Simulation summary

HfN electrode on a bilayer dielectric of 2.6-nm-thick HfO₂ and 0.5-nm-thick SiO₂ with 1 carbon and 2 nitrogen atoms in the oxygen plane, 3 gallium in the contact plane and 3 carbon plus 1 unoccupied site(s) in the second plane | drift-diffusion with the PBEsol/HSE06 barrier | threshold voltage (Vt): -0.0829 V
TiC on 1.9 nm HfO2 and 0.7 nm SiO2, oxygen plane with 3 N, contact plane with 4 Ga | Our DFT code (LDA) | threshold voltage (Vt): 0.814 V | log10 of the gate leakage J_leak: -8.70 A/cm² | WF_eff: 5.02 eV | work of separation: 5.17 J m⁻²
TaC on 2.1 nm HfO2 and 0.5 nm SiO2, oxygen plane with 1 F and 2 N | Our DFT code (LDA) | threshold voltage (Vt): -0.122 V | log10 of the gate leakage J_leak: -2.21 A/cm² | channel sheet charge density: 15.0 10¹²/cm² | WF_eff: 4.08 eV | work of separation: 4.52 J m⁻²
WC-gated stack of 2.8-nm-thick HfO₂ on 0.4-nm-thick SiO₂ whose oxygen layer contains 1 N and whose contact plane contains 2 Pt and 1 Re | Our DFT code (LDA) | threshold voltage (Vt): 0.414 V | log10 of the gate leakage J_leak: -7.36 A/cm² | channel sheet charge density: 4.52 10¹²/cm² | WF_eff: 4.62 eV | work of separation: 4.87 J m⁻²
TiN–HfO₂–SiO₂ heterostructure with 1.4 nm of HfO₂, 1 nm of SiO₂, an oxygen plane hosting 2 N and a contact plane hosting 2 Sc | Our DFT code (LDA) | threshold voltage (Vt): -0.220 V | log10 of the gate leakage J_leak: -1.86 A/cm² | channel sheet charge density: 12.5 10¹²/cm² | WF_eff: 4.00 eV | work of separation: 7.50 J m⁻²
MoC electrode on a bilayer dielectric of 2.2-nm-thick HfO₂ and 0.5-nm-thick SiO₂ with 1 carbon and 2 nitrogen atoms in the oxygen plane | VASP (PBE) | threshold voltage (Vt): 0.385 V | log10 of the gate leakage J_leak: -4.96 A/cm² | WF_eff: 4.59 eV